Calculations on Ta<sub>5</sub>Ge<sub>3</sub> [I4/mcm] with r2SCAN yield an E<sub>f</sub> of -0.42 eV/atom.